DFT results

ZrCrSb [Pnma], +1.6% uniaxial strain along [010]
functional: PBEsol+U
largest spin moment on one atom: 3.852 μB

InGaPSb [Pmmm]
functional: hybrid DFT (HSE06)
density of states within about 0.2 eV of the Fermi level: 0.389 states/eV per atom
mean Fermi velocity: 10.55 10⁵ m/s